Simulation summary

At the PBEsol level, NiAgCo₃ (Cm) shows a ρ of 9.738 g/cc, a mean NN distance of 2.407 Å, a length of lattice vector a of 8.519 Å, a b of 2.561 Å, a lattice parameter c of 6.326 Å and an angle β between the conventional lattice vectors a and c of 122.0 degrees.
According to r2SCAN, Ag2PdSn (P3m1) has a ρ of 9.826 g/cc, a mean NN distance of 2.778 Å, a length of lattice vector a of 3.116 Å, a lattice parameter c of 8.858 Å and an average distance from the Pd site to its 12 nearest neighbors of 2.944 Å.
According to r2SCAN, PdAgCuS4 (Imma) has a ρ of 5.158 g/cc, a mean NN distance of 2.351 Å, a length of lattice vector a of 6.702 Å, a b of 7.098 Å, a lattice parameter c of 10.99 Å and a first-shell ⟨d⟩ at the S site of 2.382 Å.
According to HSE06, Ag₂CdSiSTe₃ (Cm) (Cm order with 50% unlike pairs) has a ρ of 5.452 g/cc, a mean NN distance of 2.466 Å, a length of lattice vector a of 11.86 Å, a b of 8.902 Å, a lattice parameter c of 8.904 Å and an angle β between the conventional lattice vectors a and c of 91.42 degrees.
At the r²SCAN+D3(BJ) level, LuTaS4 (P2/m) shows a ρ of 6.048 g/cc, a mean NN distance of 2.476 Å, a length of lattice vector a of 5.779 Å, a b of 3.604 Å, a lattice parameter c of 6.384 Å and an angle β between the conventional lattice vectors a and c of 90.46 degrees.
According to r2SCAN, HfTiV₂Ge₂ (Cmcm) has a ρ of 8.322 g/cc, a mean NN distance of 2.615 Å, a length of lattice vector a of 5.164 Å, a b of 14.17 Å and a lattice parameter c of 5.165 Å.
According to PBEsol, Ni4Te3SO4 (I4mm) (spins alternating (110) planes) has a ρ of 6.056 g/cc and a mean NN distance of 2.085 Å.
At the r²SCAN+D3(BJ) level, AlSbSiS (P3m1) shows a ρ of 3.414 g/cc, a mean NN distance of 2.422 Å, a length of lattice vector a of 3.812 Å, a lattice parameter c of 8.074 Å and an average distance from the Sb site to its 3 nearest neighbors of 2.546 Å.
At the r2SCAN level, Au₂In₂C₃ (R3m) shows a ρ of 9.290 g/cc, a mean NN distance of 2.111 Å, a length of lattice vector a of 3.701 Å, a lattice parameter c of 29.82 Å and a first-shell ⟨d⟩ at the In site of 2.319 Å.
According to PBEsol, SrAg₂Hg₆ (Immm) has a ρ of 11.46 g/cc, a mean NN distance of 2.900 Å, a length of lattice vector a of 3.930 Å, a b of 8.600 Å, a lattice parameter c of 12.91 Å and an average distance from the Ag site to its 10 nearest neighbors of 3.115 Å.
At the PBEsol level, TiAu₂Ag₆ (C2/m) shows a ρ of 12.12 g/cc, a mean NN distance of 2.790 Å, a length of lattice vector a of 12.58 Å, a b of 3.985 Å, a lattice parameter c of 6.302 Å and an angle β between the conventional lattice vectors a and c of 109.2 degrees.
At the r2SCAN level, Mo₃Cu (Pm3̄n) shows a ρ of 9.958 g/cc, a mean NN distance of 2.519 Å, a length of lattice vector a of 4.894 Å and an average distance from the Cu site to its 12 nearest neighbors of 2.736 Å.
According to r2SCAN, LaYAl₂O₆ (P4/mmm) has a ρ of 6.027 g/cc, a mean NN distance of 2.010 Å, a length of lattice vector a of 3.734 Å, a lattice parameter c of 7.466 Å and an average distance from the Al site to its 6 nearest neighbors of 1.867 Å.
At the r2SCAN level, YbScRh2Te2 (P-4m2) shows a ρ of 8.718 g/cc, a mean NN distance of 2.737 Å, a length of lattice vector a of 4.498 Å, a lattice parameter c of 6.393 Å and an average distance from the Yb site to its 4 nearest neighbors of 2.833 Å.
At the r2SCAN level, μ-Nb₆Fe₇ shows a ρ of 8.361 g/cc, a mean NN distance of 2.573 Å, a length of lattice vector a of 4.916 Å, a lattice parameter c of 27.00 Å and a first-shell ⟨d⟩ at the Fe site of 2.665 Å.
At the r2SCAN level, Ta7Ni (Pm-3) shows a ρ of 15.79 g/cc, a mean NN distance of 2.653 Å, a length of lattice vector a of 5.185 Å and an average distance from the Ni site to its 12 nearest neighbors of 2.894 Å.